{"compound": "tetragonal SiO2 (silica)", "space_group": "P41212", "system": "α-cristobalite structure, in tension along [001], other stresses relaxed", "method": "DFT-r2SCAN", "remark": "past the first instability in r2SCAN", "distance between the Si-O neighbours that the load stretches most (at 30% tensile strain) [Å]": 1.648, "distance between the Si-O neighbours that the load stretches most (at 32.5% tensile strain) [Å]": 1.657, "distance between the Si-O neighbours that the load stretches most (at 35% tensile strain) [Å]": 1.666, "distance between the Si-O neighbours that the load stretches most (at 37.5% tensile strain) [Å]": 1.677, "distance between the Si-O neighbours that the load stretches most (at 40% tensile strain) [Å]": 1.686, "distance between the Si-O neighbours that the load stretches most (at 42.5% tensile strain) [Å]": 1.698}